First-principles data

Crystal  Space group  Case  Functional  Remark  Intragrain lattice thermal conductivity along a for a grain size of 100 nm [W/(m K)]  Lattice thermal conductivity along the b axis within a single 100 nm grain [W/(m K)]  Lattice thermal conductivity along the c axis within a single 100 nm grain [W/(m K)]
KPr(SO4)2  P-1  at 300 K  r²SCAN  -  1.1  1.1  0.90
K₂CoSe₂  Ibam  at 300 K  r²SCAN+rVV10  -  0.86  0.67  1.6
Cu2Ga2TeSe3  C2  at 300 K  r²SCAN  -  3.1  3.0  3.1
BaCu2SiSeS3  P1  at 300 K  r²SCAN  -  0.67  0.83  0.52
Ga₂Al₄O₉  P3̄c1  at 300 K  r²SCAN  -  8.3  8.3  8.6
CdSbP  C2  at 600 K  r²SCAN+rVV10  -  1.2  0.68  0.93
In₂S₃ (diindium trisulfide)  R3̄  at 300 K  r²SCAN  -  1.5  1.5  1.2
Al2Se3  Imm2  at 600 K  r²SCAN+rVV10  -  5.5  2.5  2.3
ordered Cd₀.₅Zn₀.₅S  Pmc2₁  at 300 K  r²SCAN  -  6.0  4.2  4.4
zircon-type cerium(III) vanadate  -  at 600 K  r²SCAN+U  -  2.8  2.8  4.0
Li₃BP₂O₈  P1̄  at 300 K  r²SCAN  -  2.7  2.5  2.6
CsBe₂(BO₃)F₂ (cesium beryllium borate fluoride)  R32  at 300 K  r²SCAN  -  4.0  4.0  1.0
LiBaZr₂F₁₁  I4/m  at 300 K  r²SCAN  -  2.0  2.0  1.2
MgGaAlTe2Se2  C2  at 600 K  r²SCAN+rVV10  -  1.7  1.9  1.6
Co₃(C₂O₄)(SeO₃)₂  C2/m  at 600 K  r²SCAN+U  -  2.2  1.7  1.2
Sn₅Se₄  P2₁/c  at 300 K  r²SCAN+rVV10  -  0.43  0.47  0.50
Sr3AlP3  Pnma  at 600 K  r²SCAN+rVV10  -  0.74  1.8  0.84
Y₂MnCrO₆  P2₁/c  at 600 K  r²SCAN+U  -  3.1  3.1  3.1
Tb₂GeB₂O₈  Pbcn  at 600 K  r²SCAN  -  2.7  3.2  1.9
α-sodium tetrahydroaluminate  -  at 300 K  r²SCAN  -  2.8  2.8  2.2
Ba₆Zn₆ZrS₁₄  I4/mcm  at 600 K  r²SCAN+rVV10  -  0.51  0.51  0.98
LiYW₂O₈ (lithium yttrium double tungstate)  P2/c  at 300 K  r²SCAN  -  2.3  1.2  1.8
Ba6Te5Se  C2/m  at 600 K  r²SCAN+rVV10  -  1.9  1.7  1.9
SrTiN2  P4/nmm  at 300 K  r²SCAN  -  8.0  8.0  5.8
ZrSiTe4  Cmc21  at 600 K  r²SCAN+rVV10  -  3.2  0.35  1.0
AlOCl (aluminum chloride oxide)  Pca2₁  at 300 K  r²SCAN+rVV10  -  7.1  0.41  8.2
BaAgN  C2/m  at 300 K  r²SCAN+rVV10  metallic, and in good metals electrons carry most of the heat; the lattice part leaves out scattering by electrons, so may be too high  1.3  0.90  0.68
Sr2PdIrO6  C2/m  at 600 K  r²SCAN  -  1.7  2.5  2.9
CaMnSe₂  R3̄m  at 300 K  r²SCAN  -  2.2  2.2  2.4
HoFeO3  Pnma  at 300 K  r²SCAN+U  -  3.5  3.6  3.6
K₃CeY₂Se₆  C2/m  at 600 K  r²SCAN+rVV10  -  1.9  1.8  0.99
BeP₂ (beryllium diphosphide)  P4₁2₁2  at 600 K  r²SCAN  -  12  12  7.2